Simulation summary

[r2SCAN+rVV10] wz-ZnS with a cation-site Ca concentration of 8.33%, stress-free, one Zn44Ca4S48 SQS, homogeneous ferroelectric reversal along the path through the layered-hexagonal nonpolar reference (remark: this method missed its lab check; real films switch at far lower fields): intrinsic coercive field from the path's steepest slope (forward) = 28.4 MV/cm, intrinsic coercive field from the path's steepest slope (backward) = 28.6 MV/cm
[LDA] polar o-ZrO2 co-doped on the cation sublattice with Ba (6.25%) and W (6.25%), stress-free, single Zr28Ba2W2O64 special quasirandom structure, collective polarization reversal through the nonpolar tetragonal intermediate (remark: the same calculation in r2SCAN+rVV10 missed its lab check; probably an upper bound; the tetragonal structure is distorted; real films switch at far lower fields): intrinsic coercive field from the path's steepest slope (forward) = 11.1 MV/cm, intrinsic coercive field from the path's steepest slope (backward) = 9.1 MV/cm
[LDA] AlN (wurtzite), Mg content 16.7% and Zr content 16.7% of cation sites, (0001) film, +1% biaxial strain, Al32Mg8Zr8N48 SQS cell, homogeneous polarization switching via the h-BN-like structure (remark: the same calculation in r2SCAN+rVV10 missed its lab check; real films switch at far lower fields): intrinsic coercive field from the path's steepest slope (forward) = 17.2 MV/cm, intrinsic coercive field from the path's steepest slope (backward) = 16.6 MV/cm
[LDA] polar o-ZrO2 co-doped on the cation sublattice with Ca (6.25%) and Mo (6.25%), σ = 0, one Zr28Ca2Mo2O64 SQS supercell, coherent polarization reversal with polar/spacer layer exchange (remark: the same calculation in r2SCAN+rVV10 missed its lab check; real films switch at far lower fields): intrinsic coercive field from the path's steepest slope (forward) = 9.0 MV/cm, intrinsic coercive field from the path's steepest slope (backward) = 8.9 MV/cm
[PBEsol] HfO2:Y (Pca2₁, 6.25% cation-site substitution, 1.56% of O sites vacant for charge balance), (111)-oriented film at -1% epitaxial strain, biaxial, one Hf30Y2O63 special quasirandom structure, uniform switching through the t-phase (remark: the same calculation in r2SCAN+rVV10 missed its lab check; real films switch at far lower fields): intrinsic coercive field from the path's steepest slope (forward) = 13.9 MV/cm, intrinsic coercive field from the path's steepest slope (backward) = 12.2 MV/cm
[PBEsol] AlN (wurtzite), Li content 8.33% and Ti content 16.7% of cation sites, stress-free, one Al36Ti8Li4N48 SQS, homogeneous ferroelectric reversal along the path through the layered-hexagonal nonpolar reference (remark: the same calculation in r2SCAN+rVV10 missed its lab check; real films switch at far lower fields): intrinsic coercive field from the path's steepest slope (forward) = 10.5 MV/cm, intrinsic coercive field from the path's steepest slope (backward) = 11.9 MV/cm
[r2SCAN+rVV10] Hf0.5Zr0.5O2:Ag (Pca2₁, 6.25% cation-site substitution, 4.69% of O sites vacant for charge balance), stress-free, single Hf15Zr15Ag2O61 special quasirandom structure, collective polarization reversal through the nonpolar tetragonal intermediate (remark: this method missed its lab check; the path passes a structure below both polar states; the tetragonal structure is distorted; real films switch at far lower fields): intrinsic coercive field from the path's steepest slope (forward) = 8.6 MV/cm, intrinsic coercive field from the path's steepest slope (backward) = 20.8 MV/cm
[r2SCAN+rVV10] polar orthorhombic (Pca21) ZrO2 with Ga on 6.25% of the cation sites and compensating vacancies on 1.56% of the O sites, (001) film at 0% biaxial strain, one quasi-random Zr30Ga2O63 cell, uniform polarization reversal with the polar and spacer layers swapping roles (remark: this method missed its lab check; real films switch at far lower fields): intrinsic coercive field from the path's steepest slope (forward) = 5.0 MV/cm, intrinsic coercive field from the path's steepest slope (backward) = 3.0 MV/cm
[LDA] polar o-ZrO2 co-doped with cation-site La (6.25%) and anion-site F (3.12%), σ = 0, one Zr30La2O62F2 SQS supercell, coherent polarization reversal with polar/spacer layer exchange (remark: the same calculation in r2SCAN+rVV10 missed its lab check; real films switch at far lower fields): intrinsic coercive field from the path's steepest slope (forward) = 7.9 MV/cm, intrinsic coercive field from the path's steepest slope (backward) = 4.5 MV/cm
[r²SCAN] polar orthorhombic (Pca21) HfO2 with La on 6.25% of the cation sites and compensating vacancies on 1.56% of the O sites, (111) film at -2% biaxial strain, one quasi-random Hf30La2O63 cell, uniform polarization reversal with the polar and spacer layers swapping roles (remark: the same calculation in r2SCAN+rVV10 missed its lab check; real films switch at far lower fields): intrinsic coercive field from the path's steepest slope (forward) = 8.6 MV/cm, intrinsic coercive field from the path's steepest slope (backward) = 9.2 MV/cm